- a 3-atom Ta cluster on TiN(111), with a full layer of O in the places of the next N, unreacted with the surface: r²SCAN+rVV10 (remark: this method missed its lab check; rests on an intact structure that is metastable against reacting with the surface; an idealized termination) energy of the heaped or upright form less the flat-lying form 0.23 eV
- Nb_2 cluster on monolayer MoS<sub>2</sub>, unreacted with the surface: HSE06+D3(BJ)//r²SCAN+rVV10 (remark: the same calculation in r2SCAN+rVV10 missed its lab check; the heaped form may be barely stable, or a saddle) energy of the heaped or upright form less the flat-lying form 2.02 eV